DFT-r2SCAN gives GaN (space group P63mc) doped with 2.7×10²¹ cm⁻³ Zr (6.25% of the Ga sublattice) (periodic array of neutral dopants, at the undoped r2SCAN lattice, no spin-orbit coupling) (remark: not checked against measurements; dopant states pin the Fermi level, so the carrier count is an estimate) a share of the conduction band edge on Zr of 0.9 % and a spin splitting of the conduction band edge (minority minus majority) of 0.012 eV.